DFT results

Within PET-MAD-S 1.6 (machine-learned potential), La₄Pd₄Zn₃Sn (Pm, #6) is found to have a formation energy per atom of -0.78 eV atom⁻¹.
AgAu3Cu2Ga4 (Amm2) was studied in PBEsol (remark: doubtful: it relaxed to a cell whose proportions differ from the given one's by over 8%), where its formation energy per atom equals -0.09 eV atom⁻¹.
Within LDA, Ga3AlSbAs3 (Amm2) (remark: doubtful: it includes the strain energy of another functional's geometry) is found to have a formation energy per atom of -0.25 eV atom⁻¹.
Within HSE06, K₂TlAgH₄ (Imm2, #44) is found to have a formation energy per atom of -0.07 eV atom⁻¹.
Within MACE-MPA-0 (machine-learned potential), ordered Zr₂CuAuAl₀.₅Ga₁.₅ (Cmm2, #35) is found to have a formation energy per atom of -0.39 eV atom⁻¹.
YNiZn₃ (P2₁/m, #11) was studied in HSE06 (remark: doubtful: it includes the strain energy of another functional's geometry), where its formation energy per atom equals -0.31 eV atom⁻¹.
Within PBEsol, Zn3CoTe4O12 (P-1) is found to have a formation energy per atom of -1.11 eV atom⁻¹.
A free-standing 2D crystal of Bi₂Te₃ (Pnma, #62) (1 layer) was studied in MACE-MPA-0+D3(BJ) (machine-learned potential), where its formation energy per atom equals -0.04 eV atom⁻¹.
Within r2SCAN+SOC, Ta4Mo3 (P6/mmm) is found to have a formation energy per atom of -0.02 eV atom⁻¹.
Within PBEsol, Ca₂LaTaO₆ (C2/m, #12) is found to have a formation energy per atom of -3.14 eV atom⁻¹.
Within PBEsol, W₆PdIr (Pm3̄, #200) is found to have a formation energy per atom of 0.08 eV atom⁻¹.
Sr₅MgSn₂O (Cm, #8) was studied in SevenNet-l3i5 (machine-learned potential), where its formation energy per atom equals -0.95 eV atom⁻¹.